Fe2Ni3Cu in P4/mmm, biaxially strained by +1.5% in the (110) plane
functional: GGA-PBEsol
ε_⊥ (normal to the (110) plane): -2.003 %

Pt4Ag3Sn in I4/mmm, biaxially strained by -2.4% in the (110) plane
functional: r²SCAN
ε_⊥ (normal to the (110) plane): 3.121 %

Fe2CoNi in P4/mmm, -4.5% biaxial strain in the (110) plane
functional: GGA-PBEsol
ε_⊥ (normal to the (110) plane): 3.197 %

W5Si3 in I4/mcm, biaxially strained by +0.8% in the (110) plane
functional: r²SCAN
ε_⊥ (normal to the (110) plane): -0.555 %

ZrS in P4/nmm, biaxially strained by -1.5% in the (110) plane
functional: r²SCAN
ε_⊥ (normal to the (110) plane): 0.500 %

FeRuPt4Ni4 in P4mm, biaxially strained by +0.75% in the (110) plane
functional: GGA-PBEsol
ε_⊥ (normal to the (110) plane): -0.778 %

W3MoO12 in I4mm, biaxially strained by -1% in the (110) plane
functional: HSE
ε_⊥ (normal to the (110) plane): 0.788 %

La2Ni4CuSi3 in P-4m2, biaxially strained by -1.5% in the (110) plane
functional: r²SCAN
ε_⊥ (normal to the (110) plane): 2.224 %

NiPdAuZn3 in I4/mmm, biaxially strained by +0.75% in the (110) plane
functional: r²SCAN
ε_⊥ (normal to the (110) plane): -0.861 %

D022 VAl3 in I4/mmm, biaxially strained by -1% in the (110) plane
functional: r²SCAN
ε_⊥ (normal to the (110) plane): 0.250 %

Ca2MgPt4Ge3 in P-4m2, biaxially strained by -3% in the (110) plane
functional: r²SCAN
ε_⊥ (normal to the (110) plane): 6.452 %

chalcopyrite-type ZnGeP2, biaxially strained by -0.5% in the (110) plane
functional: HSE
ε_⊥ (normal to the (110) plane): 0.237 %

Ni5GeSi in P4/mmm, +1% biaxial strain in the (110) plane
functional: r²SCAN
ε_⊥ (normal to the (110) plane): -0.852 %

Mg3La4Ge in P4/mmm, biaxially strained by +1% in the (110) plane
functional: r²SCAN
ε_⊥ (normal to the (110) plane): -0.550 %

La2CuAu3Sn4 in P-4m2, biaxially strained by -0.8% in the (110) plane
functional: r²SCAN
ε_⊥ (normal to the (110) plane): 0.858 %

MgLa3Ce3Sn in P-4m2, biaxially strained by +3% in the (110) plane
functional: GGA-PBEsol
ε_⊥ (normal to the (110) plane): -1.495 %

ScPt2Ga7 in I4/mmm, biaxially strained by -1.2% in the (110) plane
functional: r²SCAN
ε_⊥ (normal to the (110) plane): 1.520 %

Fe3CoPd2Ni6 in P4mm, biaxially strained by +0.5% in the (110) plane
functional: r²SCAN
ε_⊥ (normal to the (110) plane): -0.330 %

Sr2Zn3Al5 in P-4m2, biaxially strained by -3% in the (110) plane
functional: r²SCAN
ε_⊥ (normal to the (110) plane): 2.399 %

stannite Cu2ZnGeTe4, biaxially strained by +1% in the (110) plane
functional: r²SCAN
ε_⊥ (normal to the (110) plane): -0.702 %

Pt8Sn in I4/mmm, biaxially strained by +1.6% in the (110) plane
functional: r²SCAN
ε_⊥ (normal to the (110) plane): -2.306 %

Ba2ZnF6 in I4/mmm, biaxially strained by -1% in the (110) plane
functional: HSE
ε_⊥ (normal to the (110) plane): 1.032 %

HfTiCu in P4/nmm, biaxially strained by +1.5% in the (110) plane
functional: r²SCAN
ε_⊥ (normal to the (110) plane): -1.446 %

AgCu2I4 in P-42m, biaxially strained by +2% in the (110) plane
functional: r²SCAN
ε_⊥ (normal to the (110) plane): -1.739 %